At the RPBE level, the rhombohedral TaLaMg2O6 (11-20) surface in No. 148 (11.1 Å slab) (remark: doubtful: it includes the strain energy of another functional's geometry) shows an E_surf of 0.56 J/m².
According to PW91, the zincblende magnesium selenide (110) surface in No. 216 (4.2 Å slab) (remark: doubtful: it includes the strain energy of another functional's geometry) has an E_surf of 0.38 J/m².
At the DFT (PBEsol) level, the cubic potassium fluoride (110) surface in No. 225 (11.3 Å slab) shows an E_surf of 0.42 J/m².
At the DFT (PBEsol) level, the monoclinic SnGeSeTe (010) surface in No. 8 (10.4 Å slab) shows an E_surf of 0.35 J/m².
At the DFT (PBE) level, the tetragonal SnGeO4 (100) surface in No. 113 (9.3 Å slab) shows an E_surf of 0.86 J/m².
At the DFT (PBE) level, the wurtzite aluminium antimonide (11-20) surface (4.4 Å slab) shows an E_surf of 0.44 J/m².
According to DFT (PBEsol), the MnP-type platinum monosilicide (100) surface (11.3 Å slab) (remark: doubtful: it includes the strain energy of another functional's geometry) has an E_surf of 1.77 J/m².
At the PET-OMat-S (machine-learned potential) level, the tetragonal CuLiS (101) surface in No. 131 (9.5 Å slab) shows an E_surf of 0.27 J/m².
According to DFT (PBEsol), the tetragonal titanium disulphide (110) surface in No. 122 (5.7 Å slab) (remark: doubtful: the cells may differ in a second way, such as a distortion that only some of them made, so their differences needn't come from the stated change) has an E_surf of -0.08 J/m².
According to DFT (PBEsol), the orthorhombic AuCoSi2 (100) surface in No. 31 (7.0 Å slab) has an E_surf of 1.56 J/m².
According to DFT (PBEsol), the tetragonal Cd4MgSe5 (100) surface in No. 119 (8.6 Å slab) has an E_surf of 0.36 J/m².
According to DFT (PBE), the orthorhombic ZnCd4Te5 (100) surface in No. 44 (6.9 Å slab) has an E_surf of 0.23 J/m².
At the DFT (PBEsol) level, the monoclinic Ni3Co2Fe (100) surface in No. 12 (4.0 Å slab) shows an E_surf of 2.28 J/m².
At the DFT-LDA level, the (110) surface of zinc-blende GaSb in F-43m (4.3 Å film) shows an E_surf of 0.56 J/m².
According to PET-OMat-S (machine-learned potential), the (10-10) surface of wurtzite ZnS in P63mc (6.6 Å film) has an E_surf of 0.36 J/m².
According to DFT-LDA, the (110) surface of TiHfCN in P4/mmm (6.8 Å film) (remark: doubtful: it includes the strain energy of another functional's geometry) has an E_surf of 1.85 J/m².
According to DFT (PBEsol), the (100) surface of PdPtGeSi in Pmn21 (3.6 Å film) has an E_surf of 1.22 J/m².
At the DFT (PBE) level, the orthorhombic Zr2HfN3 (010) surface in No. 59 (9.2 Å slab) shows an E_surf of 1.45 J/m².
At the r2SCAN meta-GGA level, the (11-20) surface of SrPtAs in P63/mmc (4.3 Å film) (remark: doubtful: it includes the strain energy of another functional's geometry) shows an E_surf of 0.83 J/m².
According to PET-OMAD-S (machine-learned potential), the (110) surface of MgCdO2 in P4/mmm (4.6 Å film) has an E_surf of 0.65 J/m².
At the DFT-LDA level, the alpha-moly disilicide (110) surface (4.6 Å slab) (remark: doubtful: it includes the strain energy of another functional's geometry) shows an E_surf of 2.46 J/m².
According to DFT (PBEsol), the orthorhombic CuPbSrO3 (100) surface in No. 44 (3.5 Å slab) has an E_surf of 0.46 J/m².
At the r2SCAN+rVV10 level, the hexagonal Zn4AuY (11-20) surface in No. 191 (4.4 Å slab) (remark: doubtful: it includes the strain energy of another functional's geometry) shows an E_surf of 1.29 J/m².
According to DFT (PBEsol), the (110) surface of zinc-blende ZnSe in F-43m (10.0 Å film) has an E_surf of 0.42 J/m². When the (110) surface of ZnSe (F-43m) is measured, the surface energy is 0.6 J/m² ((110) face, fracture energy, fracture experiments).
At the r2SCAN meta-GGA level, the (010) surface of HfTaNbC3 in Imm2 (9.0 Å film) shows an E_surf of 1.62 J/m².
According to PET-MAD-S 1.6 (machine-learned potential), the cubic Ir3Mo (111) surface in No. 221 (11.1 Å slab) has an E_surf of 2.61 J/m².
According to r2SCAN meta-GGA, the orthorhombic CoMnP (010) surface in No. 62 (6.8 Å slab) (remark: doubtful: it includes the strain energy of another functional's geometry) has an E_surf of 2.24 J/m².
According to PBE+D3, the β-trigermanium tetranitride (0001) surface (7.8 Å slab) (remark: doubtful: it includes the strain energy of another functional's geometry) has an E_surf of 2.08 J/m².
According to DFT (PBE), the cubic ZnPtSc2 (110) surface in No. 225 (6.9 Å slab) (remark: doubtful: it includes the strain energy of another functional's geometry) has an E_surf of 1.21 J/m².
According to DFT (PBE), the trigonal lanthanum yttriate (11-20) surface in No. 156 (3.8 Å slab) has an E_surf of 0.88 J/m².
At the DFT (PBEsol) level, the (101) surface of ThCr2Si2-type BaRu2As2 in I4/mmm (11.8 Å film) shows an E_surf of 1.41 J/m².
According to PET-OMAD-S (machine-learned potential), the orthorhombic TiGeSi (110) surface in No. 22 (6.4 Å slab) has an E_surf of 1.83 J/m².